First-principles data

| Compound | Case | Theory | Maximum force opposing ejection of the Si atom [eV/Å] | Height gained by the silicon atom at the force maximum [Å] | Zenith angle of the direction of travel as the ejected Si clears the surface [deg] | in-plane kinetic energy of Si on leaving the surface [eV] | Slab kinetic energy as the Si atom clears the surface [eV] | max. displacement in the slab as the Si gets clear [Å] |
|---|---|---|---|---|---|---|---|---|
| bare p(2×2)-reconstructed Si₀.₅Ge₀.₅(100) surface with buckled dimers | recoil ejection of Si from the surface, kick 50° from the outward normal at a random open azimuth to the Si atom, which has 3 Si-Ge bonds to the surface and lies 0.88 Å below the highest atom, 1.22 nm² cell at 0 K, one trajectory after a recoil of 7.029 eV | r²SCAN molecular dynamics | 2.00 | 1.77 | 62 | 0.80 | 0.33 | 0.59 |